Relaxed structures from a DFT study of C on N's site next to Ge on Al's site in AlN (P63mc)

They can include metastable forms, forms that only their symmetry keeps from distorting, and reference structures, such as a clean host or a free molecule. Many lattices were held, and may come from another functional. Learned potentials proposed many of the starting structures, and made any amorphous part.

A supercell with the defect (79 Al, 1 C, 1 Ge and 79 N atoms, charge -1, net moment 1 μB), relaxed in HSE06:
160
Lattice="-12.4285 0 0 6.2142 -5.3817 9.9579 -1.5536 13.4542 0" pbc="T T T"
Al -12.425 1.804 0.014
Al -9.325 1.793 0
Al -6.218 1.794 0.003
Al -3.112 1.803 0.018
Al -4.661 4.487 0.003
Al -1.549 4.487 0.007
Al -3.101 7.17 0.007
Al -4.665 9.857 0.001
Al -1.549 9.856 0.014
Al -12.427 12.557 0.01
Al -9.327 12.555 0.003
Al -6.225 12.555 0.006
N -10.876 -0.893 1.907
N -7.77 -0.901 1.903
N -4.666 -0.895 1.907
N -1.557 -0.895 1.894
N -9.321 1.788 1.898
N -6.215 1.79 1.901
N -3.109 1.802 1.914
N 0.006 1.803 1.911
N -10.864 4.487 1.884
N -7.768 4.459 1.866
N -4.659 4.485 1.904
N -1.545 4.489 1.907
N -9.287 7.193 1.856
N -6.198 7.175 1.876
N -3.099 7.17 1.906
N 0.01 7.179 1.884
N -10.896 9.876 1.868
N -7.758 9.873 1.878
N -4.658 9.86 1.901
N -1.556 9.862 1.909
Al -7.751 6.258 2.436
Al -9.331 8.991 2.438
Al -10.873 0.9 2.495
Al -7.769 0.893 2.491
Al -4.661 0.897 2.493
Al -1.55 0.9 2.484
Al -9.322 3.588 2.492
Al -6.215 3.586 2.49
Al -3.1 3.597 2.498
Al 0.019 3.604 2.5
Al -10.835 6.3 2.51
Al -4.659 6.282 2.499
Al -1.532 6.288 2.499
Al -6.217 8.965 2.477
Al -3.107 8.965 2.493
Al 0.002 8.965 2.497
Al -10.879 11.657 2.492
Al -7.769 11.653 2.497
Al -4.662 11.658 2.479
Al -1.558 11.661 2.483
N -7.645 6.164 4.295
N -9.361 9.128 4.3
N -9.34 -1.765 4.392
N -6.205 -1.795 4.397
N -3.106 -1.795 4.385
N -0.011 -1.783 4.388
N -7.76 0.883 4.39
N -4.649 0.892 4.391
N -1.551 0.902 4.387
N 1.551 0.9 4.394
N -9.301 3.546 4.39
N -6.19 3.556 4.389
N -3.093 3.599 4.396
N 0.016 3.592 4.398
N -4.65 6.287 4.397
N -1.542 6.296 4.398
N -6.214 8.969 4.374
N -3.113 8.973 4.393
N -0.027 9.005 4.395
C 1.668 6.344 4.454
Al -7.766 -0.909 4.977
Al -4.658 -0.902 4.974
Al -1.56 -0.893 4.972
Al 1.54 -0.887 4.978
Al -9.314 1.776 4.982
Al -6.205 1.775 4.977
Al -3.102 1.801 4.972
Al 0.003 1.803 4.975
Al -7.753 4.44 4.967
Al -4.657 4.49 4.973
Al -1.531 4.502 4.979
Al 1.592 4.496 5.002
Al -6.233 7.176 4.981
Al -3.1 7.178 4.979
Al 0.029 7.201 5.004
Ge -9.187 7.252 5.038
Al -7.777 9.845 4.984
Al -4.669 9.862 4.97
Al -1.569 9.878 4.98
Al 1.521 9.897 4.973
N -6.223 -3.585 6.892
N -3.117 -3.595 6.874
N -0.008 -3.583 6.884
N 3.105 -3.588 6.883
N -7.769 -0.901 6.88
N -4.66 -0.898 6.874
N -1.558 -0.901 6.873
N 1.551 -0.898 6.88
N -6.213 1.787 6.876
N -3.105 1.795 6.872
N -0.001 1.786 6.876
N 3.113 1.784 6.883
N -7.769 4.483 6.875
N -4.662 4.484 6.875
N -1.55 4.488 6.881
N 1.555 4.452 6.917
N -6.218 7.167 6.889
N -3.114 7.177 6.881
N -0.027 7.19 6.92
N 3.09 7.167 7.076
Al -6.214 -1.793 7.468
Al -3.112 -1.801 7.458
Al -0.002 -1.793 7.466
Al 3.106 -1.793 7.47
Al -7.765 0.891 7.47
Al -4.657 0.895 7.46
Al -1.553 0.893 7.457
Al 1.556 0.896 7.467
Al -6.216 3.584 7.459
Al -3.106 3.592 7.456
Al -0.001 3.579 7.469
Al 3.111 3.58 7.479
Al -7.761 6.268 7.508
Al -4.662 6.28 7.464
Al -1.564 6.284 7.474
Al 1.519 6.258 7.476
Al -6.226 8.963 7.469
Al -3.114 8.969 7.467
Al -0.006 8.974 7.482
Al 3.103 8.982 7.513
N -4.666 -4.485 9.372
N -1.557 -4.484 9.37
N 1.553 -4.478 9.384
N 4.658 -4.464 9.406
N -6.212 -1.788 9.369
N -3.111 -1.801 9.353
N 0.005 -1.796 9.363
N 3.108 -1.789 9.374
N -4.655 0.898 9.354
N -1.548 0.889 9.353
N 1.56 0.895 9.365
N 4.665 0.894 9.368
N -6.218 3.583 9.354
N -3.11 3.594 9.352
N -0.005 3.58 9.365
N 3.112 3.581 9.38
N -7.757 6.266 9.402
N -4.663 6.284 9.364
N -1.565 6.281 9.373
N 1.528 6.265 9.395
Al -1.557 -0.908 9.938
Al -3.1 1.797 9.935
Al 0.004 1.79 9.945
Al -4.67 4.487 9.938
Al -1.553 4.486 9.946
Al 3.096 7.17 9.936
Al -4.656 -0.893 9.955
Al -6.207 1.792 9.955
